Computed values

2H-aluminum nitride, substitutional Ga on the Al site paired with substitutional Hf on the Al site (GaAl–HfAl), charge 0, spin 1/2, about C1 symmetry, nucleus: Al with 4 N at 1.87 to 1.90 Å, 5.33 Å from the atom with the most spin / r2SCAN on HSE06 geometries / aluminum-27 nuclear quadrupole coupling eQV_zz/h 2.22 MHz / N↑ − N↓ in the atom's Voronoi cell 0.009 electrons